DFT results

- amorphous indium gallium zinc oxide with an atomic ratio of In:Ga:Zn = 3:1:1, O atom (bonded to 2 In and 2 Zn; to 2 In and 1 Zn without the defect; 2.79 Å from the defect) at interstitial H (charge -1; as H on metal; nearest metals Zn at 1.7 Å, In at 1.9 Å, Zn at 2.3 Å, In at 2.7 Å and In at 3.3 Å): LAK on r2SCAN geometries (remark: such values missed their lab check; a learned potential made the glass; usually not the lowest form at this charge; includes a lasting rearrangement of the glass) NQCC C_Q for ¹⁷O 2.61 MHz
- Ti(NH)F2 on the N/Ti-terminated (100) surface of TiN: rev-vdW-DF2 d_N–H of the adsorbed species 1.02 Å
- layered hexagonal GaN alloyed with Nd (16.7% of the cation sublattice), flat layers imposed, zero stress, one Ga40Nd8N48 special quasirandom structure (SQS): r2SCAN+rVV10 mean Bader net atomic charge on gallium 1.64 e, mean Bader net atomic charge on neodymium 1.90 e, mean Bader net atomic charge on nitrogen -1.68 e
- the gas-phase reaction MoOCl2 → MoOCl + Cl: a collision-limit estimate on PBE0-D3(BJ) with Lindemann falloff (remark: not checked against measurements) log10(k_max / s⁻¹) at 300 °C in 100 Pa N2, with k_max an upper bound on the rate constant -25.2
- NiSi in Pnma, B-on-Si substitution: LAK + defect scattering theory (remark: not checked against measurements) Δρ0,avg/c in the dilute limit 3.20 μΩ cm per at.%
- gaseous WO(NH2), name: amidooxotungsten: B2GP-PLYP-D3(BJ)//ωB97X-D3(BJ) (remark: not checked against measurements; a ground state's spin is unsure) adiabatic ionization energy 7.54 eV, EA_adiab 1.24 eV, vertical electron detachment energy of the anion 1.28 eV
- H⁺ release from [Bi(H2O2)(OH)(H2O)4]²⁺ yielding [Bi(HO2)(OH)(H2O)3]⁺ + H2O in water, ligand, in any protonation state: peroxide: PBE0-D3(BJ)/SMD//B3LYP-D4 with 12 explicit outer waters (remark: the same calculation in ωB97M-V/SMD missed its lab check; the method's mean absolute error on like measurements is 2.2 log units) acid dissociation constant (pKa) at 25 °C 0.3
- gaseous Al(SiH3)2, name: bis(silyl)aluminium: ωB97M-V//ωB97X-D3(BJ) Al 3p component of the MO hosting the attached electron after geometry relaxation of the anion 38 %, Al 3s component of the MO hosting the attached electron after geometry relaxation of the anion 32 %, Si 3p component of the MO hosting the attached electron after geometry relaxation of the anion 12 %, H 1s component of the MO hosting the attached electron after geometry relaxation of the anion 9 %, added-electron orbital character not attributable to occupied free-atom shells (geometry-optimized anion) 6 %, √⟨r²⟩ of the excess-electron orbital at the anion's equilibrium structure 2.2 Å
- gaseous NbBr3, 10 Pa in a N2 background of 100 Pa: unimolecular rate theory on CCSD(T)//PBE0-D3(BJ) (remark: the same calculation in ωB97M-V missed its lab check on main-group rates) log10 of an upper bound on the summed rates of all one-step unimolecular decomposition channels in s⁻¹ at 100 °C -34.5, log10 of an upper bound on the summed rates of all one-step unimolecular decomposition channels in s⁻¹ at 200 °C -24.6, log10 of an upper bound on the summed rates of all one-step unimolecular decomposition channels in s⁻¹ at 300 °C -18.2, log10 of an upper bound on the summed rates of all one-step unimolecular decomposition channels in s⁻¹ at 400 °C -13.8
- Cu in Fm-3m, (111) cleavage through a layer of interstitial H, H coverage of the plane 36.17 atoms nm⁻² or 2 per primitive 1×1 cell, no net cell charge, cleavage through a 2.06 Å interlayer gap: RPBE on rescaled r2SCAN geometries (remark: not checked against measurements; the guests by themselves already part the crystal) change in unrelaxed cleavage energy per H atom with respect to the pristine crystal -0.43 eV, rigid-block cohesive strength estimated at the separation of maximum traction in r2SCAN -0.38 GPa, relative change in peak traction compared with the pure crystal, estimated at the r2SCAN peak opening -102.2 %
- amorphous In-Ga-Zn oxide (In:Ga:Zn = 1:3:6), O vacancy (charge +1; the missing O was bonded to 1 Ga and 2 Zn; nearest metals Zn at 1.6 Å, Ga at 1.8 Å, Zn at 2.4 Å, Zn at 2.6 Å and Ga at 2.8 Å): HSE06 on r2SCAN geometries (remark: not checked against measurements; a learned potential made the glass; this form is never the stable one in HSE06) second-moment width √M2 of the full In, Ga and H ESR hyperfine envelope 70.5 mT, square root of the second central moment of the full EPR spectrum due to In, Ga and H hyperfine interactions without the nucleus contributing most 4.0 mT, unpaired-spin participation ratio relative to the cell size (about 150 atoms) 0.041
- Ni_Al defect 5.5 Å beneath the Al-terminated (110) surface of γ-TiAl, indices in the basis of the four-atom cell's lattice vectors: rev-vdW-DF2 height of the nickel atom over the uppermost atoms of the pristine surface -5.57 Å, shift of Ni from its lattice site 0.02 Å, distance from the nickel atom to its nearest aluminum neighbor 2.70 Å, distance from the nickel atom to its nearest titanium neighbor 2.80 Å, Ni Bader charge -1.34 e, maximum host-atom displacement 0.13 Å
- loss of one F atom from adsorbed AlH2F to the surface, forming AlH2* and F*, on Al-terminated Al3Ta(110): rev-vdW-DF2 (remark: this method puts whole depositions too far uphill) reaction energy for separately adsorbed reactants and products 0.64 eV
- vacancy-compensated K-doped ZrO2 (monoclinic, P21/c) with 6.25% K on cation sites and 4.69% vacancies on O sites, zero stress, one Zr30K2O61 special quasirandom structure (SQS): HSE06 hybrid DFT (remark: not checked against measurements) tr(ε∞)/3 4.36
- diamond-cubic Ge, Mo at a substitutional site, spin magnetic moments of 2 and 1 μB in charge states 0 and -1, respectively: HSE06 hybrid DFT (remark: the spin is unsure; such energies were too low in their lab check) E_abs for electron photoemission to the conduction band from q = -1 (vertical) 0.14 eV, vertical emission energy for radiative hole capture at charge state -1 0.65 eV, E_opt (vertical), hole photoionization to the valence band from charge 0 0.78 eV
- star-C4 adsorbed on Al/Ni-terminated NiAl(110), star-C4: three bare carbon atoms around a fourth: rev-vdW-DF2 Bader charge on the adsorbate (net) -3.40 e, ΔΦ_ads at an area of 0.94 nm² per adsorbate 0.13 eV, ω_max of the adsorbate (harmonic) 1044 cm^-1